1. amorphous InGaZnO4 of low density (5.24 g/cm³), O atom (bonded to 2 In and 2 Zn; 3.08 Å from the defect) at interstitial H (charge -1; as H on metal; nearest metals In at 1.8 Å, In at 2.9 Å, Zn at 3.3 Å, In at 3.4 Å and Zn at 3.5 Å): r²SCAN (remark: such values missed their lab check; a learned potential made the glass; usually not the lowest form at this charge) ¹⁷O QCC (C_Q) 1.93 MHz, asymmetry ηQ of the quadrupole coupling tensor 0.61